Simulation summary

IGZO (InGaZnO4) in R3m, (11-20)-oriented surface, 4.9 Å thick; r2SCAN+D3(BJ) (remark: doubtful: the cells may differ in a second way, such as a distortion that only some of them made, so their differences needn't come from the stated change); γ_surf 1.5 J m-2
(10-10)-oriented CaCdPb surface in P-62m, 20.0 Å thick; PBEsol; γ_surf 0.8 J m-2
(11-20)-oriented MgCdZnTe3 surface in P3m1, 4.5 Å thick; PBE+D3 (remark: doubtful: it includes the strain energy of another functional's geometry); γ_surf 0.3 J m-2
(100)-oriented ThCo2As2 surface in P4/nmm, 4.1 Å thick; MACE-MPA-0 (machine-learned potential); γ_surf 1.1 J m-2
aluminum tantalate (AlTaO4) in C2/m, (001)-oriented surface, 12.3 Å thick; PBEsol; γ_surf 0.9 J m-2
RhO2 in P42/mnm, (100) surface, 8.9 Å film; LDA (remark: doubtful: it includes the strain energy of another functional's geometry); γ_surf 2.1 J m-2
PdSe in P63/mmc, (10-10) surface, 13.3 Å film; PW91 (remark: doubtful: it includes the strain energy of another functional's geometry); γ_surf 0.5 J m-2
palladium ditelluride (PdTe2) in Pa-3, (001)-oriented surface, 10.0 Å thick; PBE; γ_surf 0.3 J m-2